{"formula": "Cd4Hg2SSe5", "sg": "R3", "case": "As substituting for Hg (site 1 of 2), 1 in 4", "xc": "r2SCAN+D3(BJ)-ATM", "calculated largest spacing between adjacent energy levels near the Fermi level [eV]": 0.958, "calculated HOMO-LUMO gap [eV]": 0.000}
{"formula": "cubic Rh3Pt", "sg": "No. 221", "xc": "r2SCAN", "lattice parameter along the a axis [Å]": 3.835}
{"formula": "ZrAg4", "case": "(001)-oriented film, approximately 14 Å thick, {110} in cubic notation", "xc": "PBEsol", "lattice parameter along the a axis [Å]": 2.909, "b [Å]": 4.150, "average nearest-neighbor distance [Å]": 2.827, "geometric thickness (center to center of the outermost atoms) [Å]": 12.91}
{"formula": "CoGaGe", "sg": "P4/nmm", "case": "(100) surface, 3.9 Å film", "xc": "HSE06", "remark": "doubtful", "largest atomic spin magnetic moment [μB]": 1.720}